HfPbO2S (P4/mmm), under an applied pressure of 9 GPa
functional: LAK
calculated direct band gap: 2.112 eV

D023 Al3Hf
functional: DFT-r2SCAN
mean atomic volume: 16.8 A^3/atom

B2 NiAl (Pm-3m), +1.5% biaxial strain in the (001) plane, other dimensions held
functional: MACE-MPA-0 (machine-learned potential)
remark: without LO-TO splitting
highest optical phonon frequency at Γ: 255 1/cm

α-LiH2N (I-4), -4.5% biaxial strain in the (110) plane
functional: optB88-vdW
remark: doubtful
hole effective mass (harmonic mean over directions): 4.506 m_0